Computed values

When an O vacancy near the interface of amorphous HfO2 on amorphous InGa3Zn2O8 (2.5 Å into the amorphous InGa3Zn2O8 from interface 1, total charge 0, reaction: the O vacancy + H2 → 2 H on its cations) is calculated with DFT (r2SCAN) (remark: one path at one site in one model; not checked against measurements), the energy of the initial state relative to the neutral site alone and H2 in the gas is 0.40 eV, the energy of the transition state relative to the neutral site alone and H2 in the gas is 1.85 eV and the energy of the final state relative to the neutral site alone and H2 in the gas is 0.45 eV.

When a $\mathrm{Os_{Al}}$ center in α-Al$_2$O$_3$ (spin magnetic moments of 3 and 2 μB in charge states +2 and +1, respectively) is calculated with DFT (r2SCAN) (remark: such values missed their lab check), the emission width at 0 K (electron capture at charge +2) is 0.70 eV.

When the etch step XeF2(g) → 2 F (each on 1 Si) + Xe (on 1 Ni) (XeF2 breaking its Xe-F bond) on clean NiSi(010) (Pnma setting, b the shortest axis) (A = 1.13 nm² per surface cell) is calculated with rev-vdW-DF2//r2SCAN+rVV10 (remark: not checked against measurements; the surface is metastable, as it has a lower form), the reaction energy (from the separated reactants to the product) is -7.47 eV.

We ran rev-vdW-DF2 on subsurface hydrogen occupying an interstitial position in Cu(111) (hydrogen overlayer of 15.8 atoms/nm² (8 per cell), most loosely bound atom at its most stable interstitial site 2.15–4.3 Å deep, others left adsorbed) and found that its height of H above the clean surface's top atoms is -2.96 Å, its distance from H to the nearest Cu is 1.79 Å, its distance from H to the nearest other H of the layer is 4.23 Å and its Bader charge of H is -0.22 e.

We ran rev-vdW-DF2//r2SCAN+rVV10 on the removal of one surface atom as H2O(g) on siloxane-bridged α-quartz SiO$_2$(0001) with 4.9 HCl/nm² adsorbed on the bare surface (A = 1.44 nm² per surface cell) (remark: not checked against measurements; a rebuilt layer, which a real surface needn't reach; an upper bound) and found that its removal energy (at the easiest site found, with any ligands taken from the surface) is 0.90 eV.

We ran r2SCAN+rVV10 on one Xe atom in organosilicate glass (SiCOH) in porous form (methyl:Si = 2:3, cell formula Si$_{27}$C$_{18}$O$_{45}$H$_{54}$) (lowest-energy solute site in one amorphous cell, centred 3.23 Å from the nearest atom of the solute-free host, minimum solute–host separation r(Xe–H) = 3.27 Å) (remark: not checked against measurements; the glass is a bond-switching model) and found that its solution energy (from the free gas, negative if bound) is -0.25 eV and its zero-point correction to the solution energy is 0.00 eV.

We ran DFT (PBEsol) on W on Ga's site in zinc-blende GaP (space group F-43m) (charge -1) (remark: from a small supercell, whose images affect the defect strongly) and found that its distance from W to P (the 4 nearest P) is 2.31 Å and its stretching force constant between W and P (the 4 nearest P) is 12.5 eV/Å².

When the gas-phase protolysis Rh(cod)Cp + HCOOH → Rh(HCOO)(cod) + CpH (cod: 1,5-cyclooctadiene) is calculated with transition-state theory with Eckart tunneling on ωB97M-V//ωB97X-D3(BJ) (remark: this method missed its lab check on rates; part of the path wasn't followed, so the barrier may be higher), the log10 of the reaction probability per collision (100 °C, high-pressure limit) is -20.0, the log10 of the reaction probability per collision (200 °C, high-pressure limit) is -17.1, the log10 of the reaction probability per collision (300 °C, high-pressure limit) is -15.2 and the log10 of the reaction probability per collision (400 °C, high-pressure limit) is -13.8.

We ran LAK on r2SCAN geometries on the 30 In atoms in amorphous In-Ga-Zn-O (In:Ga:Zn = 5:1:6) (no defects, quench #2) (remark: such values missed their lab check, which had only other elements; a learned potential made the glass) and found that its mean size of the quadrupole coupling C_Q of ¹¹⁵In (over all) is 184 MHz, its mean size of the quadrupole coupling C_Q of ¹¹⁵In (over the 14 bonded to 5 O) is 212 MHz and its mean size of the quadrupole coupling C_Q of ¹¹⁵In (over the 13 bonded to 6 O) is 157 MHz.

When the $\mathrm{V_{Zn}}$–$\mathrm{Si_{Zn}}$ center in ZnO (charge +2, spin 1, about Cs symmetry, nucleus: Si with 4 O at 1.62 to 1.68 Å, part of the defect, 4.85 Å from the atom with the most spin) is calculated with r2SCAN on HSE06 geometries, the net spin on the atom (in its Voronoi cell) is 0.000 electrons.

We ran RPBE on Al solute at the Σ3 (111)[1$\bar{1}$0] STGB in fcc Ir (1 solute atom per 0.77 nm²) (remark: only its sign in r2SCAN was checked against measurements) and found that its Rice-Wang change in the work of separation per solute atom (negative if embrittling) (solute left where the cleavage finds it) is -0.12 eV.

We ran transition-state theory with Eckart tunneling on CCSD(T)//ωB97X-D3(BJ) on the homogeneous gas-phase silylation step SiH$_2$Cl$_2$ + Si$_2$Cl$_6$ → SiHCl$_2$SiCl$_3$ + SiHCl$_3$ (remark: not checked against measurements) and found that its log10 of the rate constant in cm³ molecule⁻¹ s⁻¹ (100 °C, high-pressure limit) is -56.0, its log10 of the rate constant in cm³ molecule⁻¹ s⁻¹ (200 °C, high-pressure limit) is -47.4, its log10 of the rate constant in cm³ molecule⁻¹ s⁻¹ (300 °C, high-pressure limit) is -41.8 and its log10 of the rate constant in cm³ molecule⁻¹ s⁻¹ (400 °C, high-pressure limit) is -37.8.

When the initial uptake of MoO2Cl2 with no inhibitor on bare Cu(111) versus amorphous HfO2 with 6.7 OH per nm² (precursor at 10 Pa) is calculated with transition-state theory on rev-vdW-DF2//r2SCAN+rVV10 (no better than guessing on published processes) (remark: this method missed its lab check on sticking probabilities; first steps on ideal surfaces, not a film's selectivity; one patch of a glass that a learned potential made; the limits are for a further step that takes 1 s or no time; this approach missed its lab check on selectivity), the lower limit of log10 of the uptake rate on Cu(111) over that on HfO2 (250 °C) is -6.0, the lower limit of log10 of the uptake rate on Cu(111) over that on HfO2 (400 °C) is -8.4, the lower limit of log10 of the uptake rate on Cu(111) over that on HfO2 (550 °C) is -9.5, the upper limit of log10 of the uptake rate on Cu(111) over that on HfO2 (250 °C) is 0.0, the upper limit of log10 of the uptake rate on Cu(111) over that on HfO2 (400 °C) is -0.1 and the upper limit of log10 of the uptake rate on Cu(111) over that on HfO2 (550 °C) is -0.1.

We ran scalar-relativistic MP2 on the He + Pb system (two neutral atoms in free space) (lowest-energy state found, with respect to the isolated atoms) (remark: not checked against measurements) and found that its interaction energy (0.35 Å apart) is 764.0 eV, its interaction energy (0.4 Å apart) is 542.0 eV, its interaction energy (0.45 Å apart) is 393.0 eV and its interaction energy (0.5 Å apart) is 291.1 eV.

When complex formation in water (SO$_4$²⁻ + [Co(H$_2$O)$_6$]³⁺ ⇌ [Co(SO$_4$)(H$_2$O)$_5$]⁺ + H$_2$O) (ligand, in any protonation state: sulfate) is calculated with DLPNO-CCSD(T)/CBS//B3LYP-D4 plus ωB97M-V/SMD solvation with no outer waters (remark: the same calculation in ωB97M-V/SMD missed its lab check; the method's mean absolute error on like measurements is 9.5 log units), the log10 of the binding constant at 25 °C is 23.1.

We ran RPBE on diffusion of the Sc self-interstitial along the coincidence interface of Al3Sc(111) with Ti-terminated TiN(111) (1:4 surface unit cells, twist angle 0°, in-plane strain in TiN of -3.4% and -3.4%) (remark: the same calculation in r2SCAN missed its lab check; an idealized interface; the defect's lowest form includes an antisite, and might come apart) and found that its segregation energy from the same defect in bulk Al3Sc (negative if bound) is -0.48 eV.

We ran HSE06 on r2SCAN geometries on an O atom (neighbours Ga at 1.85 Å (which has 4 O), Ga at 1.86 Å (4 O), Zn at 1.90 Å (3 O); 2.54 Å from the defect) at interstitial H (charge 0; as H on metal; nearest metals Zn at 1.7 Å, In at 2.6 Å, In at 2.8 Å, In at 3.0 Å and Ga at 3.2 Å) in low-density a-InGaZnO$_4$ (ρ = 4.75 g/cm³) (remark: a learned potential made the glass; the structure isn't a minimum in HSE06; this form is never the stable one in HSE06) and found that its net s spin on the atom (in its PAW sphere) is 0.003 electrons and its net p spin on the atom (in its PAW sphere) is 0.082 electrons.

We ran RPBE + transition-state theory with r2SCAN vibrations on tetragonal Re$_2$Al (space group I4/mmm) (Al-rich by 0.2 at.%) (remark: the same calculation in r2SCAN missed its lab check on diffusion in compounds; a lower path may exist) and found that its Arrhenius activation energy at 300 °C of the net-transport (not tracer) diffusivity of Al (along c) is 5.16 eV, its log10 of the net-transport (not tracer) diffusivity of Al in cm²/s at 100 °C (along c) is -71.5, its log10 of the net-transport (not tracer) diffusivity of Al in cm²/s at 300 °C (along c) is -47.2 and its log10 of the net-transport (not tracer) diffusivity of Al in cm²/s at 400 °C (along c) is -40.5.

We ran optB88-vdW on rev-vdW-DF2 geometries on an ordered monolayer of the alkyne C6H10 (R-C≡CH → RCC* + ½ H2, R = butyl) on bare W(110) (4.72 molecules per nm², 1 per cell) (remark: this kind of calculation missed its lab check; such changes were mostly too negative; noisy by about 0.05 eV) and found that its change in work function on coating is -1.09 eV.

We ran r2SCAN+rVV10 on the reaction N-H* + MoO2Cl2 → N-MoO2Cl* + HCl at a full inhibitor layer of phenol (bound by phenol → C6H5O* + H*; 1.7 per nm²) on amorphous Si$_3$N$_4$ surface with 4.3 NH$_2$ nm⁻² and 4.3 NH nm⁻² (slab cell with a surface area of 1.16 nm²) (remark: one patch of a glass that a learned potential made; the slab has a lower form) and found that its Bader charge of the reacting N atom at the transition state is -1.64 e, its Bader charge of the reacting H atom at the transition state is 0.43 e, its Bader charge of the reacting Mo atom at the transition state is 2.50 e and its Bader charge of the reacting Cl atom at the transition state is -0.57 e.

When the gas-phase dissociative ionization e⁻ + Fe(acac) → Fe + acac⁺ (rearranged) + 2 e⁻ (acac: acetylacetonato) is calculated with r2SCAN-D4//ωB97X-D3(BJ) (remark: not checked against measurements; a ground state's spin is unsure), the thermochemical threshold energy at 0 K is 12.22 eV.

When titanium-doped Hf$_{0.5}$Zr$_{0.5}$O$_2$ in the polar Pca2_1 phase, Ti on 6.25% of cation sites ((001) thin film under -1% biaxial strain, one quasirandom Hf$_{15}$Zr$_{15}$Ti$_2$O$_{64}$ supercell) is calculated with r2SCAN+rVV10 (remark: not checked against measurements), the lattice constant a is 5.190 Å, the lattice constant b is 4.968 Å and the lattice constant c is 5.080 Å.

We ran r2SCAN+rVV10 on a polar o-phase (Pca21) HfO$_2$ (100) film with 2 layers of metal ions and vacuum on both sides (polar axis [001], H$_2$O-covered surfaces (2 H$_2$O/25 Å² each)) (remark: not checked against measurements) and found that its change from the bulk in the spacing between cation layers 1 and 2 (counted from the surface, mean of both faces) is 1.9 %.

When a C atom (bonded to H, 2 C and Zr; one of 5 alike) of intact adsorbed ZrCp(NMe2)3 on bare Si(100), with buckled dimers (p(2×2)) (coverage 0.85 per nm²) is calculated with r2SCAN+rVV10 (remark: partly dissociated, with a bond stretched by over 18%), the bond length C-H is 1.08 Å, the shortest bond length C-C is 1.41 Å, the longest bond length C-C is 1.42 Å, the bond length C-Zr is 2.57 Å and the height above the adsorbate-free surface's top heavy atom is 4.3 Å.